First-principles data

According to PBE+D3(BJ), the (11-20) surface plane of Ga2AlPAs2 (P3m1) (4.0 Å thick) has a computed minimum direct energy gap of 1.915 eV.

At the PBEsol level, the (1 0 0) surface plane of MnP-type PdSi (5.5 Å thick) shows an average nearest-neighbour interatomic distance of 2.392 Å, a distance between the top and bottom atomic planes of the slab of 4.420 Å and a shortest interatomic distance d_min of 2.389 Å.

According to PBE+D3(BJ), a sheet of WSTe (R3m) (2 layers) (remark: doubtful) has an E_vac − E_VBM of 3.08 eV.

At the LDA level, BiSbO2Br2 (Imma) (remark: doubtful: it includes the strain energy of another functional's geometry) shows a ΔHf of -1.41 eV per atom.